1. C18H28N4O8 [P-1, no. 2]: r2SCAN+rVV10 number of electrons in occupied 2p states per N atom 3.7, occupied N 2p band center relative to the valence band maximum -5.97 eV
2. AgCoScCl6 [P-31c, no. 163]: HSE06 calculated smallest direct gap 3.82 eV
3. Sr2MgAu3Zn4 [P-4m2]: r2SCAN mean Bader atomic volume of strontium 19.2 Å^3, mean Bader atomic volume of magnesium 8.0 Å^3, mean Bader atomic volume of gold 29.9 Å^3, mean Bader atomic volume of zinc 19.4 Å^3
4. ordered Sr0.5Ca2.5Mg2 [P4/mmm, no. 123]: r2SCAN E_f -0.06 eV per atom
5. In2TiO5 [Pnma, no. 62]: GW (G0W0@r2SCAN) calculated smallest direct gap 3.83 eV, quasi-particle pole strength at the valence band top 0.75, Z(CBM) 0.82, calculated Eg (with SOC) 3.80 eV, calculated min. direct gap (incl. SOC) 3.83 eV
6. PdPt2Ag4 [R-3m, no. 166]: r2SCAN volume-specific absorption cross-section σ_abs/V of a small sphere in H₂O (400–700 nm) 22 μm²/μm³, volume-specific absorption cross-section σ_abs/V of a small sphere in H₂O (700–1350 nm) 4.3 μm²/μm³
7. La3Mg2Pd2Si4 [Immm, no. 71]: r2SCAN N_5d(EF) of La in states/(eV·La atom) 0.70, N_4f(EF) of La in states/(eV·La atom) 0.061, N_4d(EF) of Pd in states/(eV·Pd atom) 0.23, N_3p(EF) of Si in states/(eV·Si atom) 0.37
8. Cs2TlAsCl6 [P21/c, no. 14]: r2SCAN+rVV10 volume 32.1 A^3/atom